DFT results

crystal; space group; case; functional; remark; result
additional Sb atom dissolved in a-SiC:H (42% H); -; defect charge +1, energetically preferred site of each cell, arithmetic mean over cells; r2SCAN meta-GGA; "this method missed its lab check; the glass is a bond-switching model"; nearest-neighbor distance of Sb 1.82 angstrom
two GaSe-type Ga₂SSe layers, S-Ga-Ga-Se (from the bottom) on Se-Ga-Ga-S (from the bottom), AbbA BaaB stacked; -; stacking written from the bottom layer up, anion sites capitalized; rev-vdW-DF2; not checked against measurements; "absolute VBM position (referenced to the vacuum above) -5.792 eV; conduction band minimum relative to the top vacuum level -4.100 eV"
3C-carborundum; -; Mnᵢ migration, path: the lowest for long-range travel, charge +1; HSE06 hybrid DFT; "a change of spin could lower the barrier; not checked against measurements"; "migration barrier 2.26 eV; migration volume ΔVm = ∂Em/∂P 7.9 Å³; biaxial strain sensitivity of the activation energy for migration, (001) plane, tension positive, signed minimum over orientations -164 meV/%; strain derivative of the migration barrier for biaxial strain in the (001) plane (tensile positive), maximum over orientations -132 meV/%; min. dE_m/dε over orientations (uniaxial stress ∥ [110], tensile ε > 0) -205 meV/%; highest change in migration barrier per unit tensile strain over all orientations, uniaxial stress along [110] 31 meV/%"
Ti(CH₃O)₂Br₂ + CH₃OH → Ti(CH₃O)₃Br + HBr (gas-phase protonolysis); -; -; PW6B95-D3(BJ)//ωB97X-D3(BJ); the same calculation in ωB97M-V missed its lab check on transition metals' reaction enthalpies; enthalpy of reaction at 298 K 17.8 kJ mol⁻¹
cubic SrTiO₃ (Pm-3m) with W/(W+Ti) = 3.7% (6.2×10²⁰ cm⁻³); -; periodic neutral impurities, r2SCAN lattice of the undoped host; r2SCAN meta-GGA; not checked against measurements; spin–orbit coupling (SOC) contribution to the Fermi level position above the conduction band bottom for rigid-band filling of the pure host to the same electron density 0.009 eV
pristine (111) facet of Au; -; ordered monolayer of the thiol C11H24OS (R-SH → RS* + ½ H2, R = 11-hydroxyundecyl), molecular coverage 5.49 nm⁻², 2 per periodic cell; rev-vdW-DF2; "not checked against measurements; without the metal adatoms that real thiolates bind; without the herringbone reconstruction"; "average reaction energy per adsorbate (uncoated surface and gas as reference, negative = favourable) -1.42 eV; reaction energy per unit area relative to the uncoated surface and gas-phase molecules (negative = favorable) -7.8 eV/nm²"
bixbyite scandium sesquioxide; -; V_O-N_O pair, charge +1, C1 symmetry, local vibrational mode: the only one, mainly a stretch of Sc-N; PBEsol at r²SCAN's lattice; its lab check passed, but had no case like this; ν_harm 732 cm⁻¹
α-cristobalite SiO₂(101) at a hydroxyl coverage of 4.9 nm⁻² (one OH per silanol Si); -; "reaction O-SiH(NMe2)2* + OH → O-SiH(NMe2)(NMeCH2)* + H2O (hydrogen abstraction by a radical; following O-H* + SiH(NMe2)3 → O-SiH(NMe2)2* + HNMe2; the grafted Si is bonded to one O of the surface), simulation box cross-sectional area: 1.63 nm2"; RPBE//r²SCAN+rVV10; "not checked against measurements; no saddle was found; the barrier from the intact adsorbed state is unknown"; overall barrier Eb (biggest climb from any state to a downstream state, up to and including desorption) 0.39 eV
a single S adatom on bare ZrN(100); -; -; transition-state theory on RPBE with r²SCAN+rVV10's prefactor; "the same calculation in r2SCAN+rVV10 missed its lab check on barriers; the program warned about an electronic state; only a scale, as the barrier is under 3 kT"; "jump rate per path along the easiest diffusion direction at 250 °C 4.6e+11 s⁻¹; jump rate per path along the easiest diffusion direction at 400 °C 8.1e+11 s⁻¹"
wurtzite zinc monoxide; P6₃mc; Sn_Zn-Al_Zn pair, charge +1, Cs symmetry, local vibrational mode: the highest of 7, mainly a stretch of O-Al; RPBE at r²SCAN's lattice; "its lab check passed, but had no case like this; the structure may be metastable in r2SCAN"; ν_harm 715 cm⁻¹
P_In near the interface of Al₂O₃ on InP(001) with In termination; -; distance into InP from interface 1 of 3.0 Å, interface 1 being the upper (001) face of InP with cation termination, against Al₂O₃, neighbours 4 P; TASK; "one site in one model; a metastable level in HSE06; includes a wider rearrangement of the stack; not converged with the cell's size; the same calculation in HSE06 missed its lab check"; (+1/0) charge transition level above the VBM of InP 0.32 eV
Ga₂O₃(010) (β phase, bare surface); -; reaction GaCl3(PEt3)* + PEt3(g) → GaCl3(PEt3)2* at a top Ga atom (originally bonded to 3 O), periodic surface cell, 1.37 nm² in area; HSE06-D3(BJ)//r²SCAN+rVV10; "not checked against measurements; a state may be metastable; crowded by its periodic images; the surface is metastable, as it has a lower form"; ligand uptake energy (negative = exothermic) -0.61 eV
Ge-Si bond breaking by HF(aq) plus H₃O⁺(aq) in SiGe modeled as a GeH₂(SiH₃)-SiH₃ cluster; -; +3 explicit H2O, [etchant] = 1 mol/L, preassociated, dissociative; PBE0-D3(BJ)/SMD//B3LYP-D4; "this method missed its lab check; no saddle was found, so a constrained structure stands in for it"; relative free energy ΔG of transition state 2 (Ge–F bond making accompanied by 2 H transfers) at 25 °C with the separated reactants taken as zero 159.4 kJ mol⁻¹
OH-terminated amorphous Al₂O₃ (7.2 OH nm⁻²); -; "gain peak (mostly the bend of OH bonded to two Al; the higher in wavenumber of 2 such) in the infrared difference spectrum (after less before, reacting groups only, field normal to the surface, 20 cm-1 line width) of the step O-H* + HfCl4 → O-HfCl3* + HCl, computational cell 1.1 nm² in area"; r²SCAN+rVV10; "such values missed their lab check in r2SCAN+rVV10; one small patch, and a learned potential made the glass; other bonds also changed, which the equation doesn't show; the product may have lower forms"; ν̃_harm 1308 cm⁻¹
hexagonal lanthanum sesquioxide; -; Si_La-F_O pair, charge +1, spin 1/2, on the O site with 6 La at a mean 2.73 Å, about C1 symmetry, nucleus: La with 7 O at 2.40 to 2.86 Å, 3.8 Å from the atom with the most spin; DD-PBE0 on HSE06 geometries; "hardly checked against measurements for such a metal; this charge is never the stable one; the cell is far too small for this state; the orbital term is left out, and may be large; the isotropic part lacks core polarization"; "¹³⁹La isotropic hyperfine coupling constant 33.5 MHz; b(¹³⁹La) (A∥ = a_iso + 2b) 10.9 MHz"
fivefold site on the (01-12) surface of GaF₃; -; reaction Ga* + 3 F* + 3 Zn(C2H5)2(g) → Ga vacancy + Ga(C2H5)3(g) + 3 ZnF(C2H5)(g) at a top Ga atom (originally bonded to 5 F), periodic surface cell, 2.01 nm² in area; HSE06-D3(BJ)//r²SCAN+rVV10; r2SCAN+rVV10 missed its lab check on which materials etch; overall reaction energy per atom removed 3.47 eV